ZrN [Fm-3m], O dopant at an N lattice site, cation-plane coherent TB on (111), | PBEsol on r²SCAN geometries (remark: not checked against measurements; the reference site may not be converged) | segregation energy at the site closest to the fault plane (negative = bound) -0.044 eV
substitutional Ru on the Al site 2.1 Å beneath the Al/Ru-terminated (110) surface of RuAl | rev-vdW-DF2 (remark: this method missed its lab check on pure metals; magnetic, but relaxed without spin; reference state: magnetic, but relaxed without spin) | energy of the impurity at this site relative to the same kind of site 4.2 Å deep (negative means more stable here) -0.01 eV
Ir replacing one Si atom at a depth of 3.1 Å in Ni-terminated δ-Ni2Si(100), axis convention b < a < c | RPBE on rescaled rev-vdW-DF2 geometries (remark: the same calculation in rev-vdW-DF2 missed its lab check on pure metals; a whole plane shifted sideways, so it may depend on the slab's size) | energy of the impurity at this site relative to the same kind of site 3.5 Å deep (negative means more stable here) -0.19 eV
CdSe [P63mc], interstitial He at the I2 stacking fault on (0001), charge 0 | r²SCAN (VASP) (remark: not checked against measurements) | segregation energy at the lowest-energy site in the fault (negative = bound) 0.105 eV
CoSi(100) slab with one Zr atom substituted at the Co site 0.9 Å below its Co/Si-terminated surface, zirconium relaxes away from the ideal site | rev-vdW-DF2 (remark: this method missed its lab check on pure metals; run without spin, though it may be magnetic; a host atom moved far off its site) | energy of the impurity at this site relative to the same kind of site 4.3 Å deep (negative means more stable here) -3.11 eV
Ag [Fm-3m], S on Ag's site at the coherent twin boundary on (111) | PBEsol on rescaled r²SCAN geometries (VASP) (remark: not checked against measurements) | segregation energy at the site closest to the fault plane (negative = bound) -0.040 eV